DFT results

When Ga at the Σ7 (321)[$\bar{1}$11] STGB of bcc Mo (one solute per 0.93 nm² of boundary area) is calculated with RPBE (remark: only its sign in r2SCAN was checked against measurements), the Rice-Wang change in cleavage work per impurity atom (negative when embrittling), impurity at its minimum-energy site on either cleaved surface is -0.91 eV. We ran DFT-PBEsol on interfacial Hf in the Mo(110)/N-TiN(111) coincidence interface (N-terminated TiN) (one impurity atom per 0.98 nm², near-coincidence match of 14:13 surface cells, in-plane rotation 0.8°, misfit accommodated by straining TiN 0.2% and -2.7%) (remark: the same calculation in r2SCAN missed its lab check; an idealized interface, with no sites tried inside the TiN; the fracture surfaces are metastable) and found that its solute-induced change in the work of separation per solute atom in the Rice-Wang model, solute on the Mo side after fracture (negative = embrittling) is 0.26 eV.